Calculated properties

We ran HSE06 on O on C's site next to a vacancy of C in C in Fd-3m (remark: another spin is within 0.1 eV) and found that its net spin moment (charge -1) is 3 μB and its net spin moment (charge -2) is 2 μB.

When Mg on Sn's site in rutile SnO2 in P42/mnm is calculated with HSE06, the transition level above valence band (-1/-2) is 1.27 eV and the transition level below conduction band (-1/-2) is 1.57 eV.